formula, space group, system, functional, remark, result
caesium guanidinate, "Pnma, #62", n-type conduction, HSE06 with spin–orbit coupling, -, Seebeck coefficient at 300 K (doping 1e+18 per cm³) -699 μV/K; Seebeck coefficient at 300 K (doping 1e+19 per cm³) -501 μV/K; Seebeck coefficient at 300 K (doping 1e+20 per cm³) -303 μV/K; Seebeck coefficient at 300 K (doping 1e+21 per cm³) -105 μV/K
NaCl-type caesium fluoride, -, n-type conduction, r²SCAN with spin–orbit coupling, -, Seebeck coefficient at 300 K (doping 1e+18 per cm³) -438 μV/K; Seebeck coefficient at 300 K (doping 1e+19 per cm³) -259 μV/K; Seebeck coefficient at 300 K (doping 1e+20 per cm³) -141 μV/K; Seebeck coefficient at 300 K (doping 1e+21 per cm³) -44 μV/K
Al1 Ge1 Na1, "P4/nmm, #129", n-type conduction, r²SCAN with spin–orbit coupling, "The undoped crystal's own electrons and holes change the coefficient by 10 μV/K or more up to 10²⁰ per cm³ at 300 K, up to 10²⁰ at 600 K and up to 10²⁰ at 900 K, and the second set's often at heavier doping and lower temperature too. Those values, of which some even have their sign reversed, hang on the overlap, and on giving electrons and holes the same relaxation time. r2SCAN can close a real gap. HSE06 gives these bands no gap", Seebeck coefficient at 300 K (doping 1e+18 per cm³) 36 μV/K; Seebeck coefficient at 300 K (doping 1e+19 per cm³) 35 μV/K; Seebeck coefficient at 300 K (doping 1e+20 per cm³) 26 μV/K; Seebeck coefficient at 300 K (doping 1e+21 per cm³) -31 μV/K
lanthanum triiodide, "Cmcm, #63", n-type conduction, HSE06 with spin–orbit coupling, -, Seebeck coefficient at 300 K (doping 1e+18 per cm³) -511 μV/K; Seebeck coefficient at 300 K (doping 1e+19 per cm³) -315 μV/K; Seebeck coefficient at 300 K (doping 1e+20 per cm³) -132 μV/K; Seebeck coefficient at 300 K (doping 1e+21 per cm³) -40 μV/K
ZrTiO4, P1, electrons, HSE06 with spin–orbit coupling, "The electrons are so heavy that they may hop rather than move in bands, which the calculation assumes", Seebeck coefficient at 300 K (doping 1e+18 per cm³) -729 μV/K; Seebeck coefficient at 300 K (doping 1e+19 per cm³) -531 μV/K; Seebeck coefficient at 300 K (doping 1e+20 per cm³) -332 μV/K; Seebeck coefficient at 300 K (doping 1e+21 per cm³) -125 μV/K
cadmium(II) bromide, "P63mc, #186", n-type conduction, r²SCAN with spin–orbit coupling, -, Seebeck coefficient at 300 K (doping 1e+18 per cm³) -335 μV/K; Seebeck coefficient at 300 K (doping 1e+19 per cm³) -153 μV/K; Seebeck coefficient at 300 K (doping 1e+20 per cm³) -45 μV/K
Lu2Hf2O7, C2/m, holes, r²SCAN with spin–orbit coupling, -, Seebeck coefficient at 300 K (doping 1e+18 per cm³) 640 μV/K; Seebeck coefficient at 300 K (doping 1e+19 per cm³) 443 μV/K; Seebeck coefficient at 300 K (doping 1e+20 per cm³) 252 μV/K; Seebeck coefficient at 300 K (doping 1e+21 per cm³) 110 μV/K
O8 Se1 Te3, "P-1, #2", n-type conduction, r²SCAN with spin–orbit coupling, -, Seebeck coefficient at 300 K (doping 1e+18 per cm³) -583 μV/K; Seebeck coefficient at 300 K (doping 1e+19 per cm³) -386 μV/K; Seebeck coefficient at 300 K (doping 1e+20 per cm³) -198 μV/K; Seebeck coefficient at 300 K (doping 1e+21 per cm³) -76 μV/K
Bi1 Se1 Te1, "C2/m, #12", n-type conduction, HSE06 with spin–orbit coupling, -, Seebeck coefficient at 300 K (doping 1e+18 per cm³) -395 μV/K; Seebeck coefficient at 300 K (doping 1e+19 per cm³) -212 μV/K; Seebeck coefficient at 300 K (doping 1e+20 per cm³) -74 μV/K; Seebeck coefficient at 300 K (doping 1e+21 per cm³) -53 μV/K
S1 Sr2 Te1, "R-3m, #166", holes, r²SCAN with spin–orbit coupling, -, Seebeck coefficient at 300 K (doping 1e+18 per cm³) 413 μV/K; Seebeck coefficient at 300 K (doping 1e+19 per cm³) 224 μV/K; Seebeck coefficient at 300 K (doping 1e+20 per cm³) 82 μV/K; Seebeck coefficient at 300 K (doping 1e+21 per cm³) 33 μV/K
HgC4N2H4Cl2, "C2/m, #12", n-type conduction, HSE06 with spin–orbit coupling, -, Seebeck coefficient at 300 K (doping 1e+18 per cm³) -560 μV/K; Seebeck coefficient at 300 K (doping 1e+19 per cm³) -363 μV/K; Seebeck coefficient at 300 K (doping 1e+20 per cm³) -178 μV/K; Seebeck coefficient at 300 K (doping 1e+21 per cm³) -49 μV/K
cubic perovskite rubidium cadmium trifluoride, -, n-type conduction, HSE06 with spin–orbit coupling, -, Seebeck coefficient at 300 K (doping 1e+18 per cm³) -390 μV/K; Seebeck coefficient at 300 K (doping 1e+19 per cm³) -200 μV/K; Seebeck coefficient at 300 K (doping 1e+20 per cm³) -61 μV/K